Crystal	Case	Method	Remark	Result
H/Ge(111) at a coverage of one H on every top-layer Ge atom	etch step (*Ge)SiH2F + HCl(g) → *GeH + SiH2ClF(g) (HCl breaking the last Si-Ge back bond), 1.25 nm² cell	r²SCAN+rVV10	its k-points omit Γ, so the gap may be too wide	lowest unoccupied orbital energy ε$_{LUMO}$ of the slab relative to E$_{vac}$ (post-step, any volatile product removed) -3.21 eV
α-cristobalite SiO$_2$(101) with a single-silanol density of 4.9 nm⁻²	reaction O-InEt2* + NH3 → O-InEt(NH2)* + C2H6 (co-reactant's ligand exchange; following O-H* + InEt3 → O-InEt2* + C2H6; the grafted In is bonded to one O and one OH of the surface), 1.63 nm² cell	HSE06-D3(BJ)//r²SCAN+rVV10	-	lowest unoccupied eigenvalue of the final-state slab (E$_{vac}$ = 0, any gas-phase product removed) -1.22 eV